DFT results

Compound  Space group  Case  Theory  Ionization energy [eV]
orthorhombic Cu$_3$VTe$_2$Se$_2$  Cmm2  (021) facet, outermost layer 3 Cu, subsurface Se, from the bulk band edges  DFT-HSE06  6.1